Simulation summary

r2SCAN meta-GGA gives monoclinic Gd<sub>9</sub>Ti<sub>6</sub>NbO<sub>28</sub> [Pm] (remark: without LO-TO splitting) a highest-frequency Γ mode without LO–TO splitting of 804 cm-1.
r2SCANh predicts that TaSbO4 [C2/c] (remark: without LO-TO splitting) has a highest-frequency Γ mode without LO–TO splitting of 795 cm-1.
HSE06 hybrid DFT predicts that K2Hf3O6(O2) [Cmcm] (remark: without LO-TO splitting) has a highest-frequency Γ mode without LO–TO splitting of 953 cm-1.
r2SCAN meta-GGA predicts that MgAl2SiP4 [Pmc21] (remark: without LO-TO splitting) has a highest-frequency Γ mode without LO–TO splitting of 493 cm-1.